r²SCAN predicts that ordered Mg0.25Zn0.75Te (#215) has a bulk modulus B0 of 46 GPa.
r²SCAN+rVV10 gives BaSrSm4O8 (Pmc21) a bulk modulus B0 of 105 GPa.
r²SCAN+rVV10 gives WRb2Se4 (#62) a bulk modulus B0 of 18 GPa.
r²SCAN gives InSiS3 (#162) a bulk modulus B0 of 26 GPa.
r²SCAN gives MnFe4B2P (I4/mcm) a bulk modulus B0 of 191 GPa.
r²SCAN predicts that SnAl2O4 (#40) has a bulk modulus B0 of 65 GPa.
r²SCAN gives ordered Ta0.75Nb0.25C (#65) a bulk modulus B0 of 333 GPa.
r²SCAN predicts that Zr8ON2 (#12) has a bulk modulus B0 of 141 GPa.
r²SCAN+rVV10 predicts that Zn4CsP3 (#123) has a bulk modulus B0 of 47 GPa.
r²SCAN gives Y3ONS2 (#12) a bulk modulus B0 of 90 GPa.
r²SCAN gives Rh5ZrY4 (#123) a bulk modulus B0 of 126 GPa.
r²SCAN predicts that TiNaK2OF5 (#79) has a bulk modulus B0 of 50 GPa.
r²SCAN gives Hf8C2N3 (C2/m) a bulk modulus B0 of 201 GPa.
r²SCAN+rVV10 predicts that NaBiTe2 (R-3m) has a bulk modulus B0 of 32 GPa.
r²SCAN predicts that Sr2ZnAsN (P21/m) has a bulk modulus B0 of 56 GPa.
r²SCAN gives TiHoSi (#129) a bulk modulus B0 of 97 GPa.
r²SCAN+rVV10 gives NaCs2SbCl6 double perovskite a bulk modulus B0 of 24 GPa.
r²SCAN predicts that Sr3Ta2O7 (I4/mmm) has a bulk modulus B0 of 164 GPa.
r²SCAN+U+rVV10 predicts that ScTe2 (#71) has a bulk modulus B0 of 55 GPa.
r²SCAN gives Ga3Ca2Ge (#25) a bulk modulus B0 of 56 GPa.
r²SCAN+rVV10 gives ScTe3 (#11) a bulk modulus B0 of 28 GPa.
r²SCAN gives Ru3TiO8 (#71) a bulk modulus B0 of 255 GPa.
r²SCAN+rVV10 predicts that Sn2HgCaP4 (#82) has a bulk modulus B0 of 59 GPa.
r²SCAN+U predicts that NiUO4 (Imma) has a bulk modulus B0 of 122 GPa.
r²SCAN+rVV10 gives Sn3AgSe4 (#65) a bulk modulus B0 of 62 GPa.
r²SCAN+rVV10 gives Cu2CdSiTe2Se2 (C2) a bulk modulus B0 of 63 GPa.
r²SCAN+rVV10 gives BaGa2I6 (R3) a bulk modulus B0 of 9 GPa.
r²SCAN gives MoV3O6 (#146) a bulk modulus B0 of 213 GPa.
r²SCAN gives RbCs6S (#15) a bulk modulus B0 of 2 GPa.
r²SCAN+rVV10 gives hexagonal Laves phase Ir2Mg a bulk modulus B0 of 223 GPa.
r²SCAN gives ZnNi2O3(O2) (C2/m) a bulk modulus B0 of 97 GPa.
r²SCAN predicts that LaPd2O4 (I41/a) (no spin) has a bulk modulus B0 of 155 GPa.